crystal	system	method	remark	decadic logarithm of the rate of passage over the barrier (s⁻¹ per empty site) starting from gas at 1 Torr and 100 °C	decadic logarithm of the rate of passage over the barrier (s⁻¹ per empty site) starting from gas at 1 Torr and 200 °C	decadic logarithm of the rate of passage over the barrier (s⁻¹ per empty site) starting from gas at 1 Torr and 300 °C	decadic logarithm of the rate of passage over the barrier (s⁻¹ per empty site) starting from gas at 1 Torr and 400 °C	lg(k/s⁻¹) for passage over the barrier from the adsorbed state at 100 °C	lg(k/s⁻¹) for passage over the barrier from the adsorbed state at 200 °C
a-SiO2 (4.1 OH/nm²)	reaction (O)2Ta(NMe2)3* + H2O → (O)2Ta(NMe2)2(OH)* + HNMe2 (co-reactant's ligand exchange; following O-H* + Ta(NMe2)5 → O-Ta(NMe2)4* + HNMe2 and then O-H* + O-Ta(NMe2)4* → (O)2Ta(NMe2)3* + HNMe2; the grafted Ta is bonded to two O of the surface), periodic cell with a 1.45 nm² cross section	transition-state theory on rev-vdW-DF2//r2SCAN+rVV10	r2SCAN+rVV10 missed its lab check on barriers; a higher saddle may lie on the way; one patch of a glass that a learned potential made	4.6	4.0	3.6	3.3	5.8	7.2